Calculated properties

(101)-oriented AuAg₂S₂ surface [I4/mmm, No. 139], 7.2-Å-thick slab
functional: vdW-DF-C09
remark: doubtful: it includes the strain energy of another functional's geometry
surface energy: 0.64 J/m2